First-principles data

When an O atom (of a hydroxyl; neighbours Ga at 1.90 Å (which has 4 O), In at 2.17 Å (5 O); H at 0.981 Å; 0.98 Å from the defect) at interstitial H (charge +1; as a hydroxyl; nearest metals Ga at 2.5 Å, Ga at 2.6 Å, In at 2.6 Å, Ga at 2.9 Å and Zn at 3.1 Å) in amorphous InGaZnO₄ is calculated with r2SCAN with half a core hole (remark: such values missed their lab check; a learned potential made the glass), the shift of the onset of the O K-edge absorption (relative to the same atom without the defect) is 2.96 eV and the shift of the centroid of the O K-edge absorption (relative to the same atom without the defect) is 1.60 eV.